LiNbO3-type ZnGeO3 (R3c)
functional: r2SCAN
volume: 9.5 Å3/atom